DFT results

Within DFT (PBEsol), a surface step running in the [010] direction on the (100) facet with aluminum termination of cubic RuAl [Pm3̄m] (unreconstructed, one layer high, from the vicinal (201) surface with terraces 6.0 Å wide, second lowest-energy edge termination in PBEsol at midway chemical potentials, whose least coordinated atom is Al with 8 neighbours, with 0.5 fewer Al atoms per period than the crystal and its terraces would have) is found to have a relaxation-induced lowering of the step energy E_step per repeat unit along the edge of -229 meV, an excess broken bonds over the flat terrace per repeat unit of the step edge (bond length ≤ 3.09 Å) of 2, a translational period parallel to the ledge of 2.98 Å and a ledge height of 2.98 Å. Within r2SCAN with semicore states, an O atom (bonded to 3 Ga at 1.86 to 1.93 Å) in amorphous In-Ga-Zn-O (In:Ga:Zn = 1:3:2) (pristine, quenched model 5) (remark: such values missed their lab check; a learned potential made the glass) is found to have a ¹⁷O quadrupole coupling C_Q (eQV_zz/h) of 5.75 MHz. Within transition-state theory on rev-vdW-DF2//r2SCAN+rVV10, phenylphosphonic acid adsorbed on Cu(111) (clean surface) (lateral cell area: 0.88 nm²) (remark: this method missed its lab check on desorption) is found to have an Arrhenius activation energy for molecular desorption (250 °C) of 1.00 eV, a log10[k_des,mol (s⁻¹)] at 150 °C of 6.1, a log10[k_des,mol (s⁻¹)] at 250 °C of 8.4, a log10[k_des,mol (s⁻¹)] at 350 °C of 9.9 and a log10[k_des,mol (s⁻¹)] at 450 °C of 11.0. Within r2SCAN+rVV10//rev-vdW-DF2, CH₃CHO on the mixed aluminum/cobalt-terminated CoAl (110) surface (remark: the same calculation in rev-vdW-DF2 missed its lab check; the slab's lower magnetic state isn't used) is found to have an adsorption energy (negative values indicate binding) of -1.87 eV and a ΔE_form with CH₄, H₂O and H₂ gases as the energy reference of 1.00 eV. Within PBE0-D3(BJ)/SMD//B3LYP-D4 with no outer waters, the aqueous ligand substitution [TeOF₂(OH)₃]⁻ + HF → [TeOF₃(OH)₂]⁻ + H₂O (remark: not checked against measurements, and ωB97M-V/SMD's mean absolute error on binding constants is 8.1 log units) is found to have a log K value for the reaction at 25 °C of 3.9. Cᵢ in w-AlN (charge +2, atom: C with 1 N at 1.19 Å and 1 Al at 1.92 Å, part of the defect) was studied in r2SCAN ΔSCF (remark: such values missed their lab check), where its ΔEB(C 1s) relative to C_N (q = -1) equals 7.93 eV, its initial-state contribution to the C 1s core-level shift relative to substitutional C on the N site in charge state -1 equals 7.85 eV and its final-state contribution to the C 1s core-level shift relative to C on the N site in charge state -1 equals 0.08 eV. Within HSE06 hybrid DFT, an interstitial H2 molecule in amorphous In-Ga oxide (In:Ga = 1:1) (remark: a learned potential made the glass; not checked against measurements) is found to have a standard deviation σ over sites neighbouring voids of the smallest single-jump energy barrier for H₂ to form a metal–hydrogen bond and an OH group in the 0 charge state of 0.11 eV and a standard deviation of the lowest single-hop H₂ migration barrier over void-adjacent sites in charge state 0 of 0.40 eV. Within DFT (PBEsol), Ti on Hf's site in a stack of monoclinic HfO₂(001) between TiN(111) electrodes (2.8 Å from the electrode's outermost atomic layer at interface 1, bonded to 6 O, 6.3×10¹³ cm⁻²) (remark: one site in one model) is found to have a ΔN_Bader of the electrode due to the defect (positive for electrons gained) of -0.14 and a Q_Bader(Ti) of 1.86 e.